DFT results

When InCl3 adsorbed on bare NiAl(110) (coverage 1.08 per nm², intact) is calculated with rev-vdW-DF2, the shortest In_ads–Ni_surf bond distance is 2.47 Å.